Calculated properties

We ran DFT (PBEsol) on Ru solute at the Rh(111)∥bcc-Ta(110) CSL interface (areal solute density 1/0.75 nm⁻², commensurate 6:5 surface cells, θ = 19.5°, ε(Ta) = -0.4%, -2.4%) (remark: the same calculation in r2SCAN missed its lab check; an idealized interface, with no sites tried inside the Ta; the conductor would break within itself first) and found that its ΔW_sep per solute atom (Rice-Wang), solute on the Rh fracture surface, negative for embrittlement is -0.15 eV.
We ran RPBE on Hf at the Σ5 symmetric tilt grain boundary with [001] tilt axis and (210) GB plane in bcc Mo (Γ = 1/0.89 atoms/nm²) (remark: only its sign in r2SCAN was checked against measurements) and found that its ΔW_sep per solute atom (Rice-Wang), as-cleaved solute site, negative for embrittlement is -0.14 eV.
We ran r2SCAN meta-GGA on Ta at the Σ5 symmetric tilt grain boundary with [001] tilt axis and (210) GB plane in bcc W (Γ = 1/0.90 atoms/nm²) (remark: only its sign was checked against measurements) and found that its ΔW_sep per solute atom (Rice-Wang), as-cleaved solute site, negative for embrittlement is 0.08 eV and its change in work of separation per area, solute retained at the site exposed by cleavage is 0.01 J/m².
We ran DFT (PBEsol) on substitutional Ru on the Co site at the coincidence-site interface of Si-terminated CoSi2(111) and N-terminated WC-structured TaN(0001) (interfacial solute density of one atom per 0.86 nm², 7:12 surface cells in coincidence at 10.9°, TaN side strained by -2.2% and -2.2%) (remark: the same calculation in r2SCAN missed its lab check; an idealized interface, with no sites tried inside the TaN; a lower structure may exist; the clean interface may be only metastable; the conductor would break within itself first; the fracture surfaces are metastable) and found that its solute-induced change in the work of separation per solute atom in the Rice-Wang model, solute on the TaN side after fracture (negative = embrittling) is 2.96 eV.
We ran DFT (PBEsol) on substitutional W on the Sc site at the Al3Sc(111)/Ru(0001) coincidence interface (areal solute density 1/0.87 nm⁻², commensurate 3:13 surface cells, θ = 16.1°, ε(Ru) = 2.7%, 2.7%) (remark: the same calculation in r2SCAN missed its lab check; an idealized interface, with no sites tried inside the Ru; the conductor would break within itself first) and found that its ΔW_sep per solute atom (Rice-Wang), solute on the Ru fracture surface, negative for embrittlement is 3.00 eV.
When phosphorus at the coincidence-lattice interface between the (111) face of Ir and the (001) face of TiN (interfacial solute density of one atom per 1.02 nm², 16:11 surface cells in coincidence at 4.3°, TiN side strained by 3.6% and 0.3%) is calculated with RPBE (remark: the same calculation in r2SCAN missed its lab check; an idealized interface, with no sites tried inside the TiN), the ΔW_sep per solute atom (Rice-Wang), solute on the Ir fracture surface, negative for embrittlement is -2.04 eV.
We ran DFT (PBEsol) on S at the coincidence interface of Cu(111) with W(110) (one solute atom per 1.11 nm², matched at 10:8 surface cells, rotated by 5.3°, W strained by -0.3% and -2.3%) (remark: the same calculation in r2SCAN missed its lab check; an idealized interface, with no sites tried inside the W; the conductor would break within itself first) and found that its ΔW_sep per solute atom (Rice-Wang), solute on the W fracture surface, negative for embrittlement is -3.09 eV.
We ran r2SCAN meta-GGA on Cu substituting for Mo at the coincidence interface of tetragonal MoSi2(110) with O-terminated α-quartz SiO2(0001) (one solute atom per 1.59 nm², matched at 9:7 surface cells, rotated by 19°, SiO2 strained by 4.4% and 4%) (remark: this method missed its lab check; an idealized interface, with no sites tried inside the SiO2; the partner has distorted; the conductor would break within itself first; the fracture surfaces are metastable; the bare oxygen-rich face may have a lower form) and found that its solute-induced change in the work of separation per solute atom in the Rice-Wang model, solute on the MoSi2 side after fracture (negative = embrittling) is -0.87 eV and its change in work of separation per unit area, solute on the MoSi2 fracture surface is -0.09 J/m².
We ran RPBE on Au at the Σ3 (111)[1-10] symmetric tilt grain boundary in fcc Cu (one solute atom per 0.66 nm²) (remark: only its sign in r2SCAN was checked against measurements) and found that its Rice-Wang change in work of separation per solute atom, solute at its most stable site on either fracture surface (negative if embrittling) is -0.53 eV.
We ran RPBE on molybdenum at the coincidence-lattice interface between the (111) face of Rh and the (001) face of TiN (interfacial solute density of one atom per 1.00 nm², 16:11 surface cells in coincidence at 4.3°, TiN side strained by 2.4% and -0.8%) (remark: the same calculation in r2SCAN missed its lab check; an idealized interface, with no sites tried inside the TiN) and found that its solute-induced change in the work of separation per solute atom in the Rice-Wang model, solute on the TiN side after fracture (negative = embrittling) is 5.12 eV.
We ran DFT (PBEsol) on interstitial C at the coincidence interface of B20 CoSi(001) with O-terminated α-quartz SiO2(0001) (interfacial solute density of one atom per 1.54 nm², 8:7 surface cells in coincidence at 0°, SiO2 side strained by 2.9% and 1.8%) (remark: the same calculation in r2SCAN missed its lab check; an idealized interface, with no sites tried inside the SiO2; the partner has distorted; the host has moments that may be an artifact; the interface was relaxed in a higher electronic state; the fracture surfaces are metastable; the conductor would break within itself first; the bare oxygen-rich face may have a lower form) and found that its solute-induced change in the work of separation per solute atom in the Rice-Wang model, solute on the CoSi side after fracture (negative = embrittling) is -0.29 eV.
We ran RPBE on substitutional Al on the Ni site at the coincidence-site interface of Si-terminated NiSi2(111) and Ta-terminated WC-structured TaN(0001) (interfacial solute density of one atom per 0.88 nm², 7:12 surface cells in coincidence at 10.9°, TaN side strained by -1% and -1%) (remark: the same calculation in r2SCAN missed its lab check; an idealized interface, with no sites tried inside the TaN; the conductor would break within itself first) and found that its solute-induced change in the work of separation per solute atom in the Rice-Wang model, solute on the NiSi2 side after fracture (negative = embrittling) is 0.61 eV.
We ran DFT (PBEsol) on Y at the coincidence interface of Mo(110) with TiN(001) (one solute atom per 0.84 nm², matched at 12:10 surface cells, rotated by 26.2°, TiN strained by -1.9% and -4.1%) (remark: the same calculation in r2SCAN missed its lab check; an idealized interface, with no sites tried inside the TiN; the fracture surfaces are metastable) and found that its solute-induced change in the work of separation per solute atom in the Rice-Wang model, solute on the TiN side after fracture (negative = embrittling) is 1.95 eV.
We ran RPBE on Pd at the coincidence interface of Mo(110) with bcc Ta(110) (one solute atom per 0.63 nm², matched at 9:8 surface cells, rotated by 19.5°, Ta strained by 1.1% and 1.1%) (remark: the same calculation in r2SCAN missed its lab check; an idealized interface, with no sites tried inside the Ta; an atom of the conductor has entered the other material) and found that its ΔW_sep per solute atom (Rice-Wang), solute on the Mo fracture surface, negative for embrittlement is -1.36 eV.
When interstitial H at the (112)[1-10] symmetric tilt grain boundary in θ-CuAl2 (one solute atom per 0.83 nm²) is calculated with RPBE (remark: not checked against measurements; the fracture surfaces are metastable), the Rice-Wang change in work of separation per solute atom, solute at its most stable site on either fracture surface (negative if embrittling) is -0.80 eV.
When Ni in place of Si at the coincidence-lattice heterointerface of C54 TiSi2(001) and Si-terminated 3C-SiC(111) (one solute atom per 0.59 nm², matched at 3:7 surface cells, rotated by 10.7°, SiC strained by 1.6% and 1%, with a the shortest axis and c the longest) is calculated with DFT (PBEsol) (remark: the same calculation in r2SCAN missed its lab check; an idealized interface, with no sites tried inside the SiC), the solute-induced change in the work of separation per solute atom in the Rice-Wang model, solute on the TiSi2 side after fracture (negative = embrittling) is 0.22 eV.